Calculated properties

Compound & Symmetry & Functional & Magnetic moment [Bohr magnetons per atom] \\
\hline
La11Ir4In9 & Cmmm & r2SCAN meta-GGA & 0.00 \\
hexagonal Ti$_{10}$Sn$_{3}$Sb$_{3}$ & P$\bar{6}$2m & r2SCAN+rVV10 & 0.14 \\
Th2Pt3Al5 & Cmc21 & r2SCAN meta-GGA & 0.00 \\
orthorhombic Rb$_{2}$S$_{3}$ & Cmc2$_{1}$ & r2SCAN+rVV10 & 0.00 \\
SrZn7O8 & P3m1 & HSE06 hybrid DFT & 0.00 \\
CdZnGe2P4 & P21212 & HSE06 hybrid DFT & 0.00 \\
rhombohedral Pd$_{2}$PtAg & R$\bar{3}$m & rev-vdW-DF2 & 0.00 \\
cubic PdAs$_{2}$ & Pa$\bar{3}$ & r2SCAN meta-GGA & 0.00 \\